## wurtzite AlN in P63mc, #186, Ge_Al–Mg_Al, charge -1, spin 1/2, about C1 symmetry, nucleus: Al with 4 N at 1.86 to 1.91 Å, 3.15 Å from the atom with the most spin
DD-PBE0 on HSE06 geometries results
remark: this charge is never the stable one; rough, as it's sensitive to the k-mesh; the isotropic part lacks core polarization
isotropic component of the aluminum-27 hyperfine interaction: 11.1 MHz
b(²⁷Al) = (A∥ − A_iso)/2: 1.26 MHz

## θ-Al2O3 in C2/m, #12, Hf_Al center, charge 0, spin 1/2, on the Al site with 6 O at a mean 1.93 Å, about Cs symmetry, nucleus: Al with 6 O at 1.81 to 1.99 Å, 3.05 Å from the atom with the most spin, mean of 2 alike
DD-PBE0 on HSE06 geometries results
remark: the isotropic part lacks core polarization
isotropic component of the aluminum-27 hyperfine interaction: 61.1 MHz
b(²⁷Al) = (A∥ − A_iso)/2: 1.74 MHz